{"formula": "Rh₂ZnSn", "sg": "Fm-3m, no. 225", "xc": "r2SCAN meta-GGA", "shear modulus of elasticity [GPa]": 29.5, "E [GPa]": 84.1, "Poisson's ratio ν": 0.43, "theoretical density [g/cm^3]": 10.8, "B [GPa]": 192, "Ranganathan–Ostoja-Starzewski anisotropy index": 48}
{"formula": "Sr₂Ca₂Sb₂O", "sg": "I4/mmm, no. 139", "xc": "r2SCAN+rVV10", "shear modulus of elasticity [GPa]": 36.1, "E [GPa]": 87.7, "Poisson's ratio ν": 0.21, "theoretical density [g/cm^3]": 4.46, "B [GPa]": 50.9, "Ranganathan–Ostoja-Starzewski anisotropy index": 0.25}
{"formula": "Ta₃V₃B₄", "sg": "Amm2, no. 38", "xc": "r2SCAN meta-GGA", "shear modulus of elasticity [GPa]": 206, "E [GPa]": 493, "Poisson's ratio ν": 0.20, "theoretical density [g/cm^3]": 10.9, "B [GPa]": 273, "Ranganathan–Ostoja-Starzewski anisotropy index": 0.07}
{"formula": "ScCoPdGa", "sg": "F-43m, no. 216", "xc": "r2SCAN meta-GGA", "shear modulus of elasticity [GPa]": 60.8, "E [GPa]": 158, "Poisson's ratio ν": 0.30, "theoretical density [g/cm^3]": 7.82, "B [GPa]": 133, "Ranganathan–Ostoja-Starzewski anisotropy index": 0.49}
{"formula": "Sr₂Pd₃Cu", "sg": "R-3m, no. 166", "xc": "r2SCAN meta-GGA", "shear modulus of elasticity [GPa]": 33.1, "E [GPa]": 87.7, "Poisson's ratio ν": 0.33, "theoretical density [g/cm^3]": 7.82, "B [GPa]": 83.7, "Ranganathan–Ostoja-Starzewski anisotropy index": 0.30}
{"formula": "BaSrGa₂Ge₂", "sg": "P6₃/mmc, no. 194", "xc": "r2SCAN meta-GGA", "shear modulus of elasticity [GPa]": 39.5, "E [GPa]": 92.9, "Poisson's ratio ν": 0.18, "theoretical density [g/cm^3]": 5.35, "B [GPa]": 47.5, "Ranganathan–Ostoja-Starzewski anisotropy index": 0.12}
{"formula": "Zr₄Zn", "sg": "I4/m, no. 87", "xc": "r2SCAN meta-GGA", "shear modulus of elasticity [GPa]": 35.3, "E [GPa]": 93.8, "Poisson's ratio ν": 0.33, "theoretical density [g/cm^3]": 6.70, "B [GPa]": 91.4, "Ranganathan–Ostoja-Starzewski anisotropy index": 1.1}
{"formula": "HoAl₃", "sg": "R-3m, no. 166", "lab value": "HoAl3 (cubic, Pm-3m): density = 5.324 g/cm³ (X-ray density)", "xc": "r2SCAN meta-GGA", "shear modulus of elasticity [GPa]": 67.6, "E [GPa]": 160, "Poisson's ratio ν": 0.18, "theoretical density [g/cm^3]": 5.41, "B [GPa]": 82.6, "Ranganathan–Ostoja-Starzewski anisotropy index": 0.11}
{"formula": "Ta₄CoNi", "sg": "I422, no. 97", "xc": "r2SCAN meta-GGA", "shear modulus of elasticity [GPa]": 79.1, "E [GPa]": 213, "Poisson's ratio ν": 0.35, "theoretical density [g/cm^3]": 15.2, "B [GPa]": 235, "Ranganathan–Ostoja-Starzewski anisotropy index": 0.66}
{"formula": "La₆AgAu", "sg": "I4/mmm, no. 139", "xc": "r2SCAN meta-GGA", "shear modulus of elasticity [GPa]": 20.2, "E [GPa]": 51.4, "Poisson's ratio ν": 0.28, "theoretical density [g/cm^3]": 7.19, "B [GPa]": 38.1, "Ranganathan–Ostoja-Starzewski anisotropy index": 0.48}
{"formula": "Sc₄Pd₃Pt₂", "sg": "C2/m, no. 12", "xc": "r2SCAN meta-GGA", "shear modulus of elasticity [GPa]": 34.5, "E [GPa]": 95.1, "Poisson's ratio ν": 0.38, "theoretical density [g/cm^3]": 9.47, "B [GPa]": 131, "Ranganathan–Ostoja-Starzewski anisotropy index": 1.9}
{"formula": "Y₂PdAu", "sg": "P2₁/m, no. 11", "xc": "r2SCAN meta-GGA", "shear modulus of elasticity [GPa]": 27.5, "E [GPa]": 74.8, "Poisson's ratio ν": 0.36, "theoretical density [g/cm^3]": 8.64, "B [GPa]": 88.8, "Ranganathan–Ostoja-Starzewski anisotropy index": 0.34}